First-principles data

Tl2MnSiS4 (C2/c) | r2SCAN+rVV10 | principal component of the electric field gradient at the thallium site -7.81 ×10²¹ V/m² | η$_{Q}$(Tl) 0.78 | principal component of the electric field gradient at the manganese site -3.49 ×10²¹ V/m² | η$_{Q}$(Mn) 0.09 | magnitude of the Mn quadrupole coupling constant 27.8 MHz | Mn NQR frequency ν$_{NQR}$ (highest line) 8.33 MHz
LaY$_{2}$Pd$_{4}$Ga$_{2}$ (C2/m, no. 12) | r2SCAN meta-GGA | principal component of the electric field gradient at the lanthanum site -11.0 ×10²¹ V/m² | η$_{Q}$(La) 0.40 | magnitude of the La quadrupole coupling constant 54.7 MHz | La NQR frequency ν$_{NQR}$ (highest line) 11.5 MHz | principal component of the electric field gradient at the yttrium site 4.30 ×10²¹ V/m² | η$_{Q}$(Y) 0.81